C11b Hf2Cu, after r2SCAN structural relaxation by GGA-PBEsol => ballistic-limit conductance per cross-sectional area, current crossing the (001) plane 0.353 ×10¹⁵ S/m², ballistic-limit conductance per cross-sectional area, current crossing the (100) plane 0.471 ×10¹⁵ S/m², ballistic-limit conductance per cross-sectional area, current crossing the (110) plane 0.459 ×10¹⁵ S/m², ballistic-limit conductance per cross-sectional area, current crossing the (101) plane 0.462 ×10¹⁵ S/m², ballistic-limit conductance per cross-sectional area, current crossing the (111) plane 0.458 ×10¹⁵ S/m²
gamma-TiCu (space group P4/nmm, tetragonal) by GGA-PBEsol (remark: not checked against measurements) => ballistic-limit conductance per cross-sectional area, current crossing the (001) plane 0.573 ×10¹⁵ S/m², ballistic-limit conductance per cross-sectional area, current crossing the (100) plane 0.766 ×10¹⁵ S/m², ballistic-limit conductance per cross-sectional area, current crossing the (110) plane 0.733 ×10¹⁵ S/m², ballistic-limit conductance per cross-sectional area, current crossing the (101) plane 0.741 ×10¹⁵ S/m², ballistic-limit conductance per cross-sectional area, current crossing the (111) plane 0.728 ×10¹⁵ S/m², orientation-averaged ballistic conductance per unit area 0.709 ×10¹⁵ S/m²